Calculated properties

## a-InGaZnO₄ obtained at a quenching rate of 3 K ps⁻¹, O atom (bonded to 2 In and 1 Ga; to 2 In, 1 Ga and 1 Zn without the defect; 2.71 Å from the defect) at an O vacancy (charge 0; the missing O was bonded to 3 In and 1 Zn; nearest metals In at 1.4 Å, In at 2.0 Å, In at 2.7 Å, Zn at 2.7 Å and Ga at 3.1 Å)
HSE06 on r²SCAN geometries results
remark: such values missed their lab check; a learned potential made the glass; it may ionize in a larger cell
quadrupole coupling C_Q of ¹⁷O: 3.14 MHz